DFT results

With SCAN, we obtain for B2 YZn a density of states within about 0.4 eV of the Fermi level of 0.794 states/eV per atom.